Compound	Space group	Case	Theory	⟨d(P–Si)⟩ over 3 Si neighbors of the defect P [Å]
4H-SiC	P63mc	P on C's site next to Sc on Si's site, 4H polytype, charge +1, Cs but nearly C3v symmetry	PBEsol at r²SCAN's lattice	2.153